Calculated properties

When SrAgAuSnSe<sub>4</sub> (C2) is calculated with PET-OMat-S (machine-learned potential), the volume per atom is 29 Å³/atom.

When In2Se3S2 (Cm) is calculated with r2SCAN+D3(BJ), the volume per atom is 26 Å³/atom.

We ran r²SCAN on MgCdS<sub>2</sub> (Pmc2<sub>1</sub>) and found that its volume per atom is 24 Å³/atom.

We ran r²SCAN on Zr4NiGa (P4/mcc) and found that its volume per atom is 19 Å³/atom.